Computed values

P2O5 in R-3m, no. 166 was studied in r2SCAN+rVV10, where its net magnetic moment equals 0.00 μB per atom.
Within r2SCAN+U, MnO2 in Pbca, no. 61 is found to have a net magnetic moment of 0.00 μB per atom.
LuLaBaO4 in Pnma, no. 62 was studied in HSEsol, where its net magnetic moment equals 0.00 μB per atom.
BeLiPO4 in P2_1/c, no. 14 was studied in r²SCAN, where its net magnetic moment equals 0.00 μB per atom.
ZrBaF6 in R-3m, no. 166 was studied in r²SCAN, where its net magnetic moment equals 0.00 μB per atom.
Sr2CaSnS4 in P2/m was studied in r²SCAN, where its net magnetic moment equals 0.00 μB per atom.
La2NiCrO6 in P63/mmc was studied in r2SCAN+rVV10, where its net magnetic moment equals 0.40 μB per atom.
Co2RbCsO5 in R3, no. 146 was studied in r²SCAN, where its net magnetic moment equals 0.00 μB per atom.
Within PBE, double perovskite Cs2NaMoCl6 in Fm-3m is found to have a net magnetic moment of 0.00 μB per atom.
Within PBE, BPO4 in Pc, no. 7 is found to have a net magnetic moment of 0.00 μB per atom.
Within r²SCAN, Hg2Cu2Na4S5 in Fmm2, no. 42 is found to have a net magnetic moment of 0.00 μB per atom.
Within r²SCAN, PbZr2B2 in P-6m2, no. 187 is found to have a net magnetic moment of 0.00 μB per atom.